Simulation summary

ScHf2S4 (Cmmm, No. 65) by GGA-PBEsol -> density 6.81 g/cm³, states at Fermi level 0.37 per eV per atom
Li2RhIr (Pnma) by r²SCAN+rVV10 -> density 9.85 g/cm³, states at Fermi level 0.611 per eV per atom